Calculated properties

* 3C-silicon carbide in F-43m, complex of a silicon vacancy and a hydrogen interstitial defect, 3C polytype, charge -1, spin 1, about C3v symmetry, nucleus: C with 4 Si at 1.88 to 1.91 Å, 2.97 Å from the atom with the most spin, mean of 6 alike: r²SCAN on HSE06 geometries (remark: in a test radical the isotropic part was over 25% off the all-electron value) isotropic ¹³C hyperfine coupling constant 7.89 MHz, axial component b of the carbon-13 hyperfine tensor (A∥ = a + 2b) 1.87 MHz
* diamond cubic silicon in Fd-3m, complex of a carbon interstitial defect and a carbon interstitial defect, charge -1, spin 1/2, about Cs symmetry, nucleus: C with 3 Si at 1.79 to 1.86 Å, part of the defect and with the most spin: PBEsol on HSE06 geometries isotropic ¹³C hyperfine coupling constant 26.2 MHz, axial component b of the carbon-13 hyperfine tensor (A∥ = a + 2b) 29.9 MHz, spin density integrated over the atom's Voronoi cell 0.351 electrons
* β-silicon nitride in P6_3/m, complex of carbon on the silicon site and carbon on the silicon site, charge +1, spin 1/2, about Cs symmetry, nucleus: C with 3 N at 1.36 to 1.40 Å, part of the defect, 2.67 Å from the atom with the most spin: DFT-HSE06 isotropic ¹³C hyperfine coupling constant 0.20 MHz, axial component b of the carbon-13 hyperfine tensor (A∥ = a + 2b) 0.80 MHz, spin density integrated over the atom's Voronoi cell -0.001 electrons
* cubic diamond (carbon), magnesium on a lattice site, charge -1, spin 1/2, about C3v symmetry, nucleus: C with 4 C at 1.49 to 1.56 Å and 1 Mg at 2.55 Å, 1.49 Å from the atom with the most spin, mean of 3 alike: PBEsol on HSE06 geometries (remark: not a gapped ground state in this method) isotropic ¹³C hyperfine coupling constant -9.05 MHz, axial component b of the carbon-13 hyperfine tensor (A∥ = a + 2b) 1.42 MHz, spin density integrated over the atom's Voronoi cell 0.007 electrons